First-principles data

compound  symmetry  theory  misfit strain for the best simple symmetry-preserving match to Ni(111) [%]
Mn$_2$Co$_3$Si  P6$_3$/mmc, #194  r2SCAN meta-GGA  4.5